First-principles data

When ordered Hg0.25Zn0.75S [P3m1] (biaxially strained by +1.5% in the (0001) plane) is calculated with DFT (PBE), the atomic volume is 22.2 Å^3/atom.